Calculated properties

ωB97M-V//PBE0-D3(BJ) gives the gas-phase reaction Nb(NH2)5 → Nb(NH2)4 + NH2 (remark: not checked against measurements) a bond dissociation enthalpy (BDE) at 298 K of 265.7 kJ mol⁻¹, a ΔG$_r$ at 298 K and 1 bar of 217 kJ mol⁻¹, a ΔG$_r$ at 500 K and 1 bar of 184 kJ mol⁻¹ and a ΔG$_r$ at 700 K and 1 bar of 152 kJ mol⁻¹.
scalar-relativistic r2SCAN predicts that the isolated neutral Na–Rb diatomic system (lowest potential curve found, separated-atom asymptote set to zero) (remark: not checked against measurements) has an energy relative to the separated atoms at R = 1.1 Å of 56.73 eV, an energy relative to the separated atoms at R = 1.2 Å of 40.43 eV, an energy relative to the separated atoms at R = 1.3 Å of 28.79 eV, an energy relative to the separated atoms at R = 1.4 Å of 20.40 eV, an energy relative to the separated atoms at R = 1.5 Å of 14.41 eV and an energy relative to the separated atoms at R = 1.6 Å of 10.20 eV.
spin-polarized r2SCAN+rVV10 on geometries relaxed without spin predicts that a shorted SrRuO$_3$(001)/BaTiO$_3$(001)/SrRuO$_3$(001) MFM stack (tetragonal P4mm ferroelectric, SrO electrode termination) (film: 17 cation layers, termination: TiO$_2$, biaxial strain: -3%, electrodes: SrRuO$_3$ (cubic perovskite) strained to the film, model: abrupt single-domain) (remark: the same calculation in HSE06 missed its lab check; sensitive to spin; carriers spilled into the film in r2SCAN+rVV10, so barriers and fields reflect a pinned band edge, not the interface) has an electron Schottky barrier height with polarization pointing away from the interface of 1.21 eV, an electron barrier Φ$_e$ at the interface with positive bound polarization charge of -0.02 eV, a hole injection barrier at the electrode from which the polarization points away of 1.09 eV and a p-type SBH (polarization into the interface) of 2.32 eV.
LDA gives a B1-MgO/B1-BeO (110) superlattice (2/2 stacking of cation planes, fully relaxed cell, P1 symmetry, pseudocubic setting a ≤ b) (remark: not checked against measurements; the rock-salt cell is probably only metastable) a unit-cell edge length a of 4.050 Å, a cell parameter along the b axis of 4.052 Å, a c-axis lattice constant of 4.228 Å, a V/Z of 17.28 Å³ and a maximum deviation of the cell angles from 90° of 3.7 degrees.
transition-state theory on rev-vdW-DF2//r2SCAN+rVV10 gives the reaction [C4H10O3Si]H* + HfCp(NMe2)3 → [C4H10O3Si]Hf(C5H5)(NMe2)2* + HNMe2 (HfCp(NMe2)3 = (cyclopentadienyl)tris(dimethylamido)hafnium) at a full inhibitor layer of butyltrihydroxysilane (bound by Si(nBu)(OH)3 + NH2* → SiC4H11O3* + NH3; 3.4 per nm²), less one molecule per cell, on amorphous Si$_3$N$_4$ surface with 4.3 NH$_2$ nm⁻² and 4.3 NH nm⁻² (1.16 nm² supercell, gas pressure 10 Pa) (remark: not checked against measurements; its edge-sharing tetrahedra may be unusually reactive; one patch of a glass that a learned potential made; the reference layer relaxed to a lower form; the slab has a lower form; with estimated vibrations) a log10(r$_{net}$ / s⁻¹) per site at 150 °C, competing reactions neglected of 4.1, a log10(r$_{net}$ / s⁻¹) per site at 250 °C, competing reactions neglected of 4.0 and a log10(r$_{net}$ / s⁻¹) per site at 350 °C, competing reactions neglected of 3.5.
harmonic transition-state theory on RPBE//rev-vdW-DF2 gives the loss of one Cl atom from adsorbed MoCl$_5$ to the Mo(110) surface, leaving MoCl$_4$* and Cl*, at a C$_2$H$_5$ precoverage of 3.6 per nm² (A = 1.12 nm²) (remark: only an estimate, as no saddle converged; may be too fast, as any rise to the separated fragments isn't counted; further bonds break past the saddle) a log10 of the reactive sticking coefficient at 300 °C, neglecting site blocking by the layer of 0.0.
harmonic transition-state theory on RPBE//rev-vdW-DF2 predicts that conversion of the ring species cyclo[CH$_2$CH$_2$CH$_2$CH$_2$CH$_2$CH$_2$CH$_2$CH$_2$]* to cyclo[CH$_2$CH$_2$CH$_2$CH$_2$CH$_2$CH$_2$CH$_2$CH]* with release of H* onto Rh(211) (remark: the reactant is unbound in this method, so this means little) has a log10 of the forward rate coefficient in s⁻¹ at 200 °C of 8.5, a log10 of the forward rate coefficient in s⁻¹ at 300 °C of 9.3 and a log10 of the forward rate coefficient in s⁻¹ at 400 °C of 9.9.
RPBE//rev-vdW-DF2 gives the reaction CH2CHC* → CH2* + CHC* on Co/Si-terminated CoSi(100) precovered with 9.4 SiCl per nm² (A = 1.17 nm²) (remark: not checked against measurements; the layer rearranges into a higher form than its reference, and a lower one may exist) an energy of reaction with all species adsorbed separately of -0.12 eV.
ωB97X-D3(BJ) gives the TS of the silylation GeCl$_4$(g) + SiHCl$_3$(g) → GeCl$_3$SiCl$_3$(g) + HCl(g) (singlet pathway) a modulus of the imaginary frequency ω‡ of 1186 1/cm, a chlorine–silicon interatomic distance for the additional bond joining the reactants of 3.40 Å, a Cl-Si MBO (additional reactant–reactant bond) of 0.13, a germanium–hydrogen interatomic distance for the additional bond joining the reactants of 1.78 Å, a Ge-H MBO (additional reactant–reactant bond) of 0.23 and a q$_{Hirshfeld}$ (first reactant fragment) of -0.14 e.
rev-vdW-DF2 predicts that Si in place of one Ir atom 0.7 Å below the stepped Ir(211) surface has a Si height above the topmost atoms of the clean surface of -0.79 Å, an off-center displacement of Si of 0.12 Å, a closest silicon–iridium contact distance of 2.56 Å, an AIM atomic charge q_Si of 0.91 e and a maximum atomic displacement d$_{max}$ in the host of 0.18 Å.
transition-state theory on ωB97M-V//r2SCAN+rVV10 predicts that the reaction OH* + EtOH → OEt* + H2O (EtOH = ethanol) on a-Ta$_2$O$_5$ with an OH site density of 4.7 sites/nm² (1.27 nm² supercell, gas pressure 10 Pa) (remark: r2SCAN+rVV10 missed its lab check on sticking probabilities; one patch of a glass that a learned potential made; the slab has a lower form) has a log10(r$_{net}$ / s⁻¹) per site at 150 °C, competing reactions neglected of 3.6, a log10(r$_{net}$ / s⁻¹) per site at 250 °C, competing reactions neglected of 3.6, a log10(r$_{net}$ / s⁻¹) per site at 350 °C, competing reactions neglected of 3.0 and a log10(r$_{net}$ / s⁻¹) per site at 450 °C, competing reactions neglected of 2.6.
LAK on r2SCAN geometries gives an In atom (bonded to 5 O at 2.09 to 2.25 Å) in amorphous In-Ga-Zn-O (In:Ga:Zn = 3:1:2) (pristine structure from quench run 5) (remark: such values missed their lab check, which had only other elements; a learned potential made the glass) a ¹¹⁵In NQCC (C_Q) of 173 MHz.